Ta3AlB8 (P6/mmm)
functional: OFR2
atomic volume: 9.0 Å3/atom

NaCoO2 (P4/nmm)
functional: DFT (PBEsol)
remark: not the ground state
atomic volume: 12.5 Å3/atom

Fr6Se2IBr (P-6m2, #187), +2% biaxial strain parallel to (0001)
functional: MS2
computed lowest direct band-gap energy E_dir: 1.615 eV

InSb (indium(III) antimonide)
functional: mBJ
computed lowest direct band-gap energy E_dir: 0.300 eV
experiment: band gap = 0.17 eV (zincblende, 300 K)

In4Pb (C2/m, #12)
functional: rev-vdW-DF2
computed bandgap energy: 0.00 eV

AuSn2 (R-3m, #166)
functional: HISS
remark: doubtful
computed bandgap energy: 0.00 eV
experiment: AuSn2 (Pbca): band gap = 0 eV (a metal, no gap)

Cs2InGaH4 (Amm2, #38)
functional: PET-OMAD-S+D3(BJ) (machine-learned potential)
remark: without LO-TO splitting
top zone-centre optical mode: 1588 cm⁻¹

WRu3Al2 (P4/mmm)
functional: DFT (PBEsol)
bulk modulus K: 247 GPa

Na3CuAgAuC6 (Cm)
functional: PBEsol+SOC
remark: doubtful: it includes the strain energy of another functional's geometry
formation energy referenced to the C2/m phases of Na3Ag2AuC6 and Na3Cu2AuC6: 0.490 meV/atom

TaSi5Mo2Ru4 (I4/mmm, #139)
functional: PET-OMAD-S (machine-learned potential)
elastic modulus C44: 102.4 GPa
νH: 0.326
longitudinal sound speed in the polycrystalline material: 6.285 km/s
polycrystalline transverse sound velocity: 3.192 km/s
elastic-constant Debye temperature TD: 449.6 K

La2Pt2Mg (Immm, #71)
functional: DFT (PBEsol)
atomic volume: 23.1 Å3/atom

Ga4BSb5 (I-4m2, #119)
functional: HSEsol
computed bandgap energy: 0.45 eV